Computed values

| compound | symmetry | case | functional | specific surface energy [J m-2] |
|---|---|---|---|---|
| BaAlF5 | P212121 | (100) surface, ending in F over F, F and F | r²SCAN | 0.55 |
| GeV4S8 | F-43m | (210) surface, ending in S (out of VS) over S (out of 3 S), V, 2 S (out of 3 S), V (out of VS) and Ge | r²SCAN | 0.50 |
| As$_2$Co$_2$Sr | I4/mmm | (103) surface, outermost layer Co, subsurface As | r²SCAN | 0.73 |
| thiospinel CuIr2S4 | Fd-3m | (111) surface, ending in half a plane of Ir over Cu | r²SCAN | 1.06 |
| Cu$_2$Mg$_3$Sr$_2$ | C2/m | (010) surface, outermost layer Cu2Mg3Sr2, subsurface Cu2Mg3Sr2 | r²SCAN | 0.73 |
| TbPS$_4$ (terbium thiophosphate) | I4$_1$/acd | (213) surface, outermost layer S (out of PS), subsurface 2 S (out of Tb$_2$S$_2$), S, 2 S, 2 Tb (out of Tb$_2$S$_2$), P (out of PS) and P$_3$S$_3$ | r²SCAN | 0.29 |
| Hg$_2$Rb | Imma | (011) surface, outermost layer Rb, subsurface Hg | r²SCAN | 0.17 |
| SrPd2Al5 | Immm | (100) surface, ending in SrPd2Al5 over SrPd2Al5 | r²SCAN | 1.26 |